[HSE06 ΔSCF on r²SCAN geometries] bixbyite Y2O3, Sb-for-Y substitution (SbY), charge +2, on the Y site with 6 O at 2.28 Å, atom: Y with 6 O at 2.21 to 2.43 Å, 3.5 Å from the defect (remark: such values missed their lab check, which had only other elements): ΔE_B(Y 3d) relative to the same site in the perfect lattice = 0.75 eV, Y 3d core-level shift with respect to the site-averaged pristine bulk value = 0.73 eV